Simulation summary

DFT-LDA gives P42/nmc tetragonal Hf$_{0.5}$Zr$_{0.5}$O$_{2}$ containing 25% cerium on the metal sites (cell and ions relaxed to zero stress, single Hf$_{12}$Zr$_{12}$Ce$_{8}$O$_{64}$ SQS cell) a short lattice constant of the pseudocubic cell of 5.106 Å, a second-longest pseudocubic lattice parameter of 5.113 Å and a long-axis lattice parameter of the pseudocubic cell of 5.165 Å.

r2SCAN+rVV10 predicts that centrosymmetric orthorhombic (Pbcn) HfO$_{2}$ with Lu dopants on 6.25% and Ta dopants on 6.25% of the metal sites (cell and ions relaxed to zero stress, single Hf$_{28}$Lu$_{2}$Ta$_{2}$O$_{64}$ SQS cell) (remark: not checked against measurements) has a short lattice constant of the pseudocubic cell of 4.904 Å, a second-longest pseudocubic lattice parameter of 5.207 Å and a long-axis lattice parameter of the pseudocubic cell of 5.719 Å.

DFT-LDA gives tetragonal HfO$_{2}$ (P42/nmc) whose cation sites are 6.25% La and 6.25% Al and whose O sites are 3.12% vacant for charge compensation (cell and ions relaxed to zero stress, single Hf$_{28}$La$_{2}$Al$_{2}$O$_{62}$ SQS cell) (remark: not checked against measurements; the tetragonal cell is distorted, and is tetragonal only on average) a short lattice constant of the pseudocubic cell of 5.035 Å, a second-longest pseudocubic lattice parameter of 5.043 Å and a long-axis lattice parameter of the pseudocubic cell of 5.088 Å.

DFT (PBEsol) gives Mo-doped m-ZrO$_{2}$ (space group P21/c), 12.5% Mo and 6.25% charge-compensating vacancies on the cation sites (cell and ions relaxed to zero stress, single Zr$_{26}$Mo$_{4}$O$_{64}$ SQS cell) (remark: not checked against measurements) a short lattice constant of the pseudocubic cell of 5.088 Å, a second-longest pseudocubic lattice parameter of 5.182 Å and a long-axis lattice parameter of the pseudocubic cell of 5.318 Å.

DFT-LDA predicts that monoclinic P21/c ZrO$_{2}$ with 3.12% cation-site Ca doping and 1.56% of O sites vacant for charge compensation (epitaxial constraint: polar phase (001), biaxial strain -2%, orientation of lowest energy for this phase, 1 SQS, Zr$_{31}$CaO$_{63}$) (remark: not checked against measurements) has a short lattice constant of the pseudocubic cell of 4.920 Å, a second-longest pseudocubic lattice parameter of 5.110 Å and a long-axis lattice parameter of the pseudocubic cell of 5.336 Å.

DFT-LDA predicts that N-substituted m-phase HfO$_{2}$ (P21/c) with an anion-site N fraction of 3.12% and a compensating O-vacancy fraction of 1.56% (constrained to polar-phase (001) (ε$_{biaxial}$ = +2%), own most stable orientation, Hf$_{32}$O$_{61}$N$_{2}$ per cell) (remark: not checked against measurements) has a short lattice constant of the pseudocubic cell of 5.079 Å, a second-longest pseudocubic lattice parameter of 5.079 Å and a long-axis lattice parameter of the pseudocubic cell of 5.282 Å.

r2SCAN+rVV10 gives ZrO$_{2}$ in the antipolar Pbca structure, dual-substituted on the cation sublattice with 6.25% Y and 6.25% Ta (epitaxial constraint: polar phase (001), biaxial strain 0%, orientation of lowest energy for this phase, 1 SQS, Zr$_{28}$Y$_{2}$Ta$_{2}$O$_{64}$) (remark: not checked against measurements) a short lattice constant of the pseudocubic cell of 5.043 Å, a second-longest pseudocubic lattice parameter of 5.069 Å and a long-axis lattice parameter of the pseudocubic cell of 5.274 Å.

DFT (PBEsol) gives Al-doped tetragonal (P42/nmc) HfO$_{2}$ with Al on 12.5% of cation sites and compensating vacancies on 3.12% of O sites (epitaxial constraint: polar phase (111), biaxial strain 0%, orientation of lowest energy for this phase, 1 SQS, Hf$_{28}$Al$_{4}$O$_{62}$) (remark: not checked against measurements; the tetragonal cell is distorted, and is tetragonal only on average) a short lattice constant of the pseudocubic cell of 5.024 Å, a second-longest pseudocubic lattice parameter of 5.074 Å and a long-axis lattice parameter of the pseudocubic cell of 5.171 Å.

DFT (r2SCAN) predicts that m-phase Hf$_{0.5}$Zr$_{0.5}$O$_{2}$ (P21/c) with a cerium content of 6.25% of all cations (epitaxial constraint: polar phase (001), biaxial strain -1%, orientation of lowest energy for this phase, 1 SQS, Hf$_{15}$Zr$_{15}$Ce$_{2}$O$_{64}$) (remark: not checked against measurements) has a short lattice constant of the pseudocubic cell of 5.028 Å, a second-longest pseudocubic lattice parameter of 5.233 Å and a long-axis lattice parameter of the pseudocubic cell of 5.363 Å.

DFT-LDA predicts that monoclinic P21/c Hf$_{0.5}$Zr$_{0.5}$O$_{2}$ with 6.25% cation-site La doping and 1.56% of O sites vacant for charge compensation (epitaxial constraint: polar phase (001), biaxial strain -1%, orientation of lowest energy for this phase, 1 SQS, Hf$_{15}$Zr$_{15}$La$_{2}$O$_{63}$) (remark: not checked against measurements) has a short lattice constant of the pseudocubic cell of 4.972 Å, a second-longest pseudocubic lattice parameter of 5.173 Å and a long-axis lattice parameter of the pseudocubic cell of 5.272 Å.

DFT (r2SCAN) predicts that P42/nmc tetragonal HfO$_{2}$ containing 12.5% titanium on the metal sites (epitaxial constraint: polar phase (001), biaxial strain +2%, orientation of lowest energy for this phase, 1 SQS, Hf$_{28}$Ti$_{4}$O$_{64}$) (remark: not checked against measurements; the tetragonal cell is distorted, and is tetragonal only on average) has a short lattice constant of the pseudocubic cell of 5.018 Å, a second-longest pseudocubic lattice parameter of 5.090 Å and a long-axis lattice parameter of the pseudocubic cell of 5.343 Å.

hybrid DFT (HSE06) predicts that tetragonal (P42/nmc) ZrO2 with Si on 12.5% of the cation sites, with the dopants clustered on neighbouring sites (stress-free, Zr28Si4O64 cell) (remark: not checked against measurements; the tetragonal cell is distorted, and is tetragonal only on average) has a short lattice constant of the pseudocubic cell of 5.039 Å, a second-longest pseudocubic lattice parameter of 5.062 Å and a long-axis lattice parameter of the pseudocubic cell of 5.181 Å.

DFT (r2SCAN) gives polar orthorhombic HfO$_{2}$ with Si substituting for 6.25% of the cations (epitaxial constraint: polar phase (001), biaxial strain -1%, orientation of lowest energy for this phase, 1 SQS, Hf$_{30}$Si$_{2}$O$_{64}$) (remark: not checked against measurements) a short lattice constant of the pseudocubic cell of 4.947 Å, a second-longest pseudocubic lattice parameter of 5.060 Å and a long-axis lattice parameter of the pseudocubic cell of 5.245 Å.

DFT (PBEsol) gives antipolar orthorhombic Pbca HfO$_{2}$ with a silicon cation fraction of 6.25% (cell and ions relaxed to zero stress, single Hf$_{30}$Si$_{2}$O$_{64}$ SQS cell) (remark: not checked against measurements) a short lattice constant of the pseudocubic cell of 4.975 Å, a second-longest pseudocubic lattice parameter of 5.041 Å and a long-axis lattice parameter of the pseudocubic cell of 5.179 Å.

DFT (r2SCAN) predicts that tetragonal (P42/nmc) Hf0.5Zr0.5O2 with Ti on 6.25% of the cation sites (clamped to the polar phase's (111) plane at 0% biaxial strain, in its own lowest orientation, one quasi-random Hf15Zr15Ti2O64 cell) (remark: not checked against measurements) has a short lattice constant of the pseudocubic cell of 5.077 Å, a second-longest pseudocubic lattice parameter of 5.094 Å and a long-axis lattice parameter of the pseudocubic cell of 5.235 Å.

DFT-LDA predicts that non-polar orthorhombic (Pbcn) Hf0.5Zr0.5O2 with Sn on 18.8% of the cation sites (stress-free, one quasi-random Hf13Zr13Sn6O64 cell) (remark: not checked against measurements) has a short lattice constant of the pseudocubic cell of 4.916 Å, a second-longest pseudocubic lattice parameter of 5.139 Å and a long-axis lattice parameter of the pseudocubic cell of 5.598 Å.

DFT (r2SCAN) gives Lu-doped tetragonal (P42/nmc) Hf$_{0.5}$Zr$_{0.5}$O$_{2}$ with Lu on 6.25% of cation sites and compensating vacancies on 1.56% of O sites (epitaxial constraint: polar phase (111), biaxial strain 0%, orientation of lowest energy for this phase, 1 SQS, Hf$_{15}$Zr$_{15}$Lu$_{2}$O$_{63}$) (remark: not checked against measurements) a short lattice constant of the pseudocubic cell of 5.083 Å, a second-longest pseudocubic lattice parameter of 5.094 Å and a long-axis lattice parameter of the pseudocubic cell of 5.199 Å.

r2SCAN+rVV10 predicts that m-phase ZrO$_{2}$ (P21/c) with a titanium content of 9.38% of all cations (cell and ions relaxed to zero stress, single Zr$_{29}$Ti$_{3}$O$_{64}$ SQS cell) (remark: not checked against measurements) has a short lattice constant of the pseudocubic cell of 5.101 Å, a second-longest pseudocubic lattice parameter of 5.198 Å and a long-axis lattice parameter of the pseudocubic cell of 5.283 Å.

hybrid DFT (HSE06) gives monoclinic (P21/c) Hf0.5Zr0.5O2 with Al on 12.5% of the cation sites and compensating vacancies on 3.12% of the O sites (stress-free, one quasi-random Hf14Zr14Al4O62 cell) (remark: not checked against measurements) a short lattice constant of the pseudocubic cell of 5.074 Å, a second-longest pseudocubic lattice parameter of 5.162 Å and a long-axis lattice parameter of the pseudocubic cell of 5.262 Å.

DFT (PBEsol) gives monoclinic P21/c ZrO$_{2}$ with 3.12% cation-site Zn doping and 1.56% of O sites vacant for charge compensation (epitaxial constraint: polar phase (111), biaxial strain +2%, orientation of lowest energy for this phase, 1 SQS, Zr$_{31}$ZnO$_{63}$) (remark: not checked against measurements) a short lattice constant of the pseudocubic cell of 4.966 Å, a second-longest pseudocubic lattice parameter of 5.118 Å and a long-axis lattice parameter of the pseudocubic cell of 5.331 Å.

r2SCAN+rVV10 predicts that monoclinic (P21/c) ZrO2 with Y on 12.5% of the cation sites and compensating vacancies on 3.12% of the O sites, with the dopants filling adjacent cation planes in turn, normal to the polar phase's a axis (relaxed lattice, Zr$_{28}$Y$_{4}$O$_{62}$ simulation cell) has a short lattice constant of the pseudocubic cell of 5.185 Å, a second-longest pseudocubic lattice parameter of 5.228 Å and a long-axis lattice parameter of the pseudocubic cell of 5.340 Å.

DFT (PBEsol) gives HfO$_{2}$ (monoclinic, P21/c) (epitaxially strained to the (011) plane of the polar phase at +3% biaxial strain, in its own lowest-energy orientation) (remark: not checked against measurements) a short lattice constant of the pseudocubic cell of 4.888 Å, a second-longest pseudocubic lattice parameter of 5.039 Å and a long-axis lattice parameter of the pseudocubic cell of 5.385 Å.

DFT-LDA gives tetragonal ZrO$_{2}$ (P42/nmc) whose cation sites are 3.12% Y and 3.12% Sc and whose O sites are 1.56% vacant for charge compensation (cell and ions relaxed to zero stress, single Zr$_{30}$YScO$_{63}$ SQS cell) (remark: not checked against measurements) a short lattice constant of the pseudocubic cell of 5.037 Å, a second-longest pseudocubic lattice parameter of 5.038 Å and a long-axis lattice parameter of the pseudocubic cell of 5.097 Å.

DFT (r2SCAN) predicts that polar orthorhombic ZrO$_{2}$ with Ti substituting for 6.25% of the cations (epitaxial constraint: polar phase (001), biaxial strain +2%, orientation of lowest energy for this phase, 1 SQS, Zr$_{30}$Ti$_{2}$O$_{64}$) (remark: not checked against measurements) has a short lattice constant of the pseudocubic cell of 5.006 Å, a second-longest pseudocubic lattice parameter of 5.154 Å and a long-axis lattice parameter of the pseudocubic cell of 5.394 Å.

DFT (r2SCAN) gives Y-doped tetragonal (P42/nmc) HfO$_{2}$ with Y on 6.25% of cation sites and compensating vacancies on 1.56% of O sites (epitaxial constraint: polar phase (111), biaxial strain +3%, orientation of lowest energy for this phase, 1 SQS, Hf$_{30}$Y$_{2}$O$_{63}$) (remark: not checked against measurements; the tetragonal cell is distorted, and is tetragonal only on average) a short lattice constant of the pseudocubic cell of 5.126 Å, a second-longest pseudocubic lattice parameter of 5.131 Å and a long-axis lattice parameter of the pseudocubic cell of 5.254 Å.

r2SCAN+rVV10 gives tetragonal HfO$_{2}$ (P42/nmc) whose cation sites are 6.25% Y and 3.12% Ti and whose O sites are 1.56% vacant for charge compensation (cell and ions relaxed to zero stress, single Hf$_{29}$Y$_{2}$TiO$_{63}$ SQS cell) (remark: not checked against measurements) a short lattice constant of the pseudocubic cell of 5.072 Å, a second-longest pseudocubic lattice parameter of 5.073 Å and a long-axis lattice parameter of the pseudocubic cell of 5.142 Å.

DFT-LDA gives polar orthorhombic (Pca21) Hf0.5Zr0.5O2 with Mg on 3.12% of the cation sites and compensating vacancies on 1.56% of the O sites (clamped to the polar phase's (111) plane at -2% biaxial strain, in its own lowest orientation, one quasi-random Zr16Hf15MgO63 cell) (remark: not checked against measurements) a short lattice constant of the pseudocubic cell of 4.971 Å, a second-longest pseudocubic lattice parameter of 4.994 Å and a long-axis lattice parameter of the pseudocubic cell of 5.144 Å.

DFT (PBEsol) gives tin-doped tetragonal HfO$_{2}$ (P42/nmc) with 3.12% of cation sites taken by Sn and 3.12% of O sites empty without charge compensation (cell and ions relaxed to zero stress, single Hf$_{31}$SnO$_{62}$ SQS cell) (remark: not checked against measurements; the tetragonal cell has distorted in this method) a short lattice constant of the pseudocubic cell of 5.051 Å, a second-longest pseudocubic lattice parameter of 5.077 Å and a long-axis lattice parameter of the pseudocubic cell of 5.181 Å.

DFT-LDA predicts that tetragonal (P42/nmc) HfO2 with La on 6.25% of the cation sites and compensating vacancies on 1.56% of the O sites (clamped to the polar phase's (111) plane at -3% biaxial strain, in its own lowest orientation, one quasi-random Hf30La2O63 cell) (remark: not checked against measurements; the tetragonal cell is distorted, and is tetragonal only on average) has a short lattice constant of the pseudocubic cell of 5.031 Å, a second-longest pseudocubic lattice parameter of 5.051 Å and a long-axis lattice parameter of the pseudocubic cell of 5.091 Å.

DFT (r2SCAN) gives (Y, Nb) co-doped monoclinic HfO$_{2}$ (P21/c) with 6.25% Y and 6.25% Nb on the cation sites (epitaxial constraint: polar phase (001), biaxial strain -2%, orientation of lowest energy for this phase, 1 SQS, Hf$_{28}$Y$_{2}$Nb$_{2}$O$_{64}$) (remark: not checked against measurements) a short lattice constant of the pseudocubic cell of 4.942 Å, a second-longest pseudocubic lattice parameter of 5.152 Å and a long-axis lattice parameter of the pseudocubic cell of 5.373 Å.

DFT-LDA gives polar orthorhombic ZrO$_{2}$ with Ce substituting for 6.25% of the cations (epitaxial constraint: polar phase (111), biaxial strain -1%, orientation of lowest energy for this phase, 1 SQS, Zr$_{30}$Ce$_{2}$O$_{64}$) (remark: not checked against measurements) a short lattice constant of the pseudocubic cell of 5.030 Å, a second-longest pseudocubic lattice parameter of 5.049 Å and a long-axis lattice parameter of the pseudocubic cell of 5.202 Å.

DFT (PBEsol) gives monoclinic (P21/c) Hf0.5Zr0.5O2 with Si on 6.25% of the cation sites (clamped to the polar phase's (001) plane at +2% biaxial strain, in its own lowest orientation, one quasi-random Hf15Zr15Si2O64 cell) (remark: not checked against measurements) a short lattice constant of the pseudocubic cell of 5.103 Å, a second-longest pseudocubic lattice parameter of 5.118 Å and a long-axis lattice parameter of the pseudocubic cell of 5.388 Å.